Simulation summary

## BeZnSe$_{2}$ [Cm, monoclinic]
r²SCAN+D3(BJ)-ATM results
orientationally averaged electronic relative permittivity ε$_{r}$,∞: 5.986
static refractive index n(0) averaged over directions: 2.447

## Mo$_{6}$Ge$_{2}$P [P$\bar{6}$2m, hexagonal], in the unit cell of V$_{6}$Ge$_{2}$P
hybrid DFT (HSE06) results
DOS near E$_{F}$ (about ±0.2 eV): 0.436 states/eV per atom

## SnS$_{2}$ [R$\bar{3}$m, rhombohedral], +1.5% axial strain in the [1$\bar{1}$00] direction
HSE06+D3(BJ) results
lowest zone-centre optic mode frequency (negative when imaginary): 27.70 cm-1

## GaAl$_{3}$P$_{3}$Sb [Cm, monoclinic], -3% axial strain in the [010] direction
r²SCAN+D3(BJ) results
calculated bandgap energy: 0.43 eV

## Bi$_{2}$Te$_{3}$ [Cm, monoclinic]
HISS results
calculated bandgap energy: 0.85 eV
expt.: Bi2Te3 (Sb2Te3 type): band gap 0.13 eV (single crystal, 290 K, indirect, nearly intrinsic crystal, optical transmission)

## SbAl3P4 [P3m1]
PET-OMat-S (machine-learned potential) results
elastic stiffness constant C$_{11}$: 109.1 GPa
elastic stiffness constant C$_{12}$: 46.90 GPa
elastic stiffness constant C$_{13}$: 33.75 GPa
elastic stiffness constant C$_{33}$: 110.5 GPa
elastic stiffness constant C$_{44}$: -81.17 GPa

## W$_{2}$Cr$_{3}$Mo [Amm2, orthorhombic]
MS1 results
DOS near E$_{F}$ (about ±0.2 eV): 0.585 states/eV per atom

## CsRbK$_{2}$Cd$_{4}$As$_{4}$ [C2/m, monoclinic]
DFT (PBEsol) results
polycrystalline shear wave velocity: 1.922 km s⁻¹
θ$_{D}$^el: 201.9 K